Calculated properties

compound & system & theory & remark & result \\
\hline
clean Ru(0001) & C atom (bonded to H and 2 C, and to Ru of the surface; one of 2 alike) of intact adsorbed Mo(C6H6)2, coverage 0.99 per nm² & r²SCAN on r²SCAN+rVV10 geometries & partly dissociated, with a bond stretched by over 18%; at best metastable, as a reacted form is lower & C Bader charge (ground state) -0.12 e; Bader charge on core-ionised C, counting the hole's positive charge -1.19 e; ΔN$_{Bader}$ of the adsorbate (core-hole state minus ground state, overestimates charge transfer) 0.91; difference between the highest and lowest initial-state C 1s shifts of like atoms 0.34 eV \\
bare a-InGaZnO$_{4}$ & C atom (in C6H18N3Si; bonded to 3 H and N; C-N 1.48 Å) of reacted SiH(NMe2)3 (split into C6H18N3Si (on O and Zn) and H (on Ga)), coverage 0.86 per nm² & r²SCAN on r²SCAN+rVV10 geometries & one small patch, and a learned potential made the glass; other products may be lower & C Bader charge (ground state) 0.27 e; Bader charge on core-ionised C, counting the hole's positive charge -0.79 e; ΔN$_{Bader}$ of the adsorbate (core-hole state minus ground state, overestimates charge transfer) 0.13 \\
O-terminated TiN(111) (1 ML of O on the sites of the next N layer, with H on one third of the O atoms) & C atom (bonded to 3 H and In; one of 3 alike) of intact adsorbed InMe3, coverage 1.08 per nm² & r²SCAN on r²SCAN+rVV10 geometries & an idealized termination & C Bader charge (ground state) -0.43 e \\
bare W(110) & C atom (bonded to O and 2 C, and to W of the surface) of intact adsorbed acetylacetone (enol), coverage 0.88 per nm² & r²SCAN on r²SCAN+rVV10 geometries & - & C Bader charge (ground state) 0.31 e; Bader charge on core-ionised C, counting the hole's positive charge -0.68 e; ΔN$_{Bader}$ of the adsorbate (core-hole state minus ground state, overestimates charge transfer) 0.82 \\